PBEsol, with HSE06's band energies gives CuPt-ordered GaInP$_{2}$ [R3m] (carriers: electrons) an acoustic phonons' share of the electrons' resistance, to the nearest 5% of 5 % and an electrons' density-of-states mass on HSE06's bands of 0.13 mₑ.